Calculated properties

Within Boltzmann equation in r²SCAN, with Ga's mass set to 31, GaP3N6 in No. 43 (temperature: 300, mass of: Ga, mass: 31.0) is found to have a κl,avg (300 K, BTE, r2SCAN, mass of one element modified) of 27.36 W m-1 K-1, a r2SCAN Boltzmann-transport lattice thermal conductivity κl along the best-conducting direction at room temperature after mass substitution on one element of 35.40 W m-1 K-1, a κ_lat along the lowest-conductivity axis (T = 300 K, BTE, r²SCAN, mass of one atomic species changed) of 20.18 W m-1 K-1, a κ_lat anisotropy ratio (max/min) at room temperature from the r2SCAN phonon BTE with mass substitution on a single element of 1.75, an orientationally averaged lattice thermal conductivity κl at room temperature with monoisotopic elements and mass substitution on one species (Peierls–Boltzmann equation, r2SCAN) of 27.48 W m-1 K-1 and a r²SCAN BTE mode-averaged phonon linewidth normalized by frequency at room temperature with mass substitution on one element of 0.59 %.
Within r2SCAN, the (011) surface of FePtSb6 in C2/m (no spin) is found to have a surface energy γ of 0.97 J/m2.